First-principles data

* amorphous SiO₂ slab terminated with OH at an areal density of 4.1 nm⁻², etch step (*O)3SiF + CF2(g) → (*O)2SiF-CF2-*O (CF2 inserting into the Si-O back bond), initial bond lengths at the reacting Si: Si–F 1.58, Si–O 1.60, 1.61 and 1.63 Å, cleaved bond 1.60 Å, 1.45 nm² supercell: r2SCAN+rVV10 (remark: not checked against measurements; one patch of a glass that a learned potential made; one site of one small amorphous model; the reference surface relaxed to a lower form; the surface is metastable, as it has a lower form) reactant adsorption energy (negative if bound) -0.23 eV, product energy relative to the separated reactants -0.47 eV, reaction energy from separated reactants to product at the most favorable site found -1.63 eV